DFT results

Compound & Symmetry & Case & Functional & Result \\
\hline
BCo2PSe6 & P-31m & - & r²SCAN+rVV10 & formation energy -0.19 eV per atom \\
ZnHfO3 & Pc & - & r²SCAN & density 8.60 g/cm³; energy above competing phases 73 meV/atom; cohesive energy 6.13 eV/atom \\
VSb2 & I4/mcm & no spin & r²SCAN & density 8.13 g/cm³; cohesive energy 3.31 eV/atom; states at Fermi level 0.752 per eV per atom \\
Fe3Nb2Ru2Sb5Ti3 & Imm2 & (110) surface & PBEsol & work function 4.10 eV \\
Fe3CrO6 & Cm & - & r²SCAN+U & gain of a spin spiral over the lowest collinear order 8.5 meV per magnetic atom; twist of the spin spiral 311 ° per nm; period of the spin spiral 12 Å \\
Au5S4Sb & P-1 & - & r²SCAN+rVV10 & density 9.10 g/cm³; energy above competing phases 6 meV/atom; cohesive energy 3.54 eV/atom \\
C2CuF12Fe2GeO4 & C2/c & - & r²SCAN+U+rVV10 & density 3.31 g/cm³; energy above competing phases 38 meV/atom \\
BaLaNbO6Ti & P-43m & double counting: following, bands: r2scan, kelvin: 600 & r²SCAN+DMFT at 600 K & magnetic ions' share of the states at the poorer edge of the gap by DMFT, taken as 0 if there is no gap or a wide band sets it 0.00 % \\